Q: What does r²SCAN+rVV10 give for Ba5AuP (P2_1/m)?
A: The mean atoms-in-molecules (AIM) basin volume for Ba is 49.4 Å^3, the mean atoms-in-molecules (AIM) basin volume for Au is 52.2 Å^3 and the mean atoms-in-molecules (AIM) basin volume for P is 43.2 Å^3.

Task: estimate the DFT (r2SCAN) result for YMnCoB2 (I-4m2).
Answer: mean atoms-in-molecules (AIM) basin volume for Y 13.8 Å^3, mean atoms-in-molecules (AIM) basin volume for Mn 10.6 Å^3, mean atoms-in-molecules (AIM) basin volume for Co 11.8 Å^3 and mean atoms-in-molecules (AIM) basin volume for B 12.2 Å^3

Task: estimate the DFT (r2SCAN) result for ScZrGaAl (P2/m).
Answer: mean atoms-in-molecules (AIM) basin volume for Sc 12.4 Å^3, mean atoms-in-molecules (AIM) basin volume for Zr 17.5 Å^3, mean atoms-in-molecules (AIM) basin volume for Ga 23.5 Å^3 and mean atoms-in-molecules (AIM) basin volume for Al 22.3 Å^3

Q: What does DFT (r2SCAN) give for BaSrPt4Sn2 (P-6m2)?
A: The mean atoms-in-molecules (AIM) basin volume for Ba is 27.9 Å^3, the mean atoms-in-molecules (AIM) basin volume for Sr is 19.7 Å^3, the mean atoms-in-molecules (AIM) basin volume for Pt is 26.5 Å^3 and the mean atoms-in-molecules (AIM) basin volume for Sn is 22.8 Å^3.

Task: estimate the DFT (r2SCAN) result for SrPd4B (Pnma).
Answer: mean atoms-in-molecules (AIM) basin volume for Sr 17.8 Å^3, mean atoms-in-molecules (AIM) basin volume for Pd 18.8 Å^3 and mean atoms-in-molecules (AIM) basin volume for B 7.2 Å^3

Task: estimate the DFT (r2SCAN) result for Pr2BiO2 (I4/mmm).
Answer: mean atoms-in-molecules (AIM) basin volume for Pr 19.8 Å^3, mean atoms-in-molecules (AIM) basin volume for Bi 47.7 Å^3 and mean atoms-in-molecules (AIM) basin volume for O 14.0 Å^3

Q: What does DFT (r2SCAN) give for La2Co2Si2C (C2/m)?
A: The mean atoms-in-molecules (AIM) basin volume for La is 21.4 Å^3, the mean atoms-in-molecules (AIM) basin volume for Co is 14.0 Å^3, the mean atoms-in-molecules (AIM) basin volume for Si is 20.3 Å^3 and the mean atoms-in-molecules (AIM) basin volume for C is 12.8 Å^3.

Task: estimate the DFT (r2SCAN) result for CrRuIr6 (P4/mmm).
Answer: mean atoms-in-molecules (AIM) basin volume for Cr 8.8 Å^3, mean atoms-in-molecules (AIM) basin volume for Ru 12.4 Å^3 and mean atoms-in-molecules (AIM) basin volume for Ir 15.0 Å^3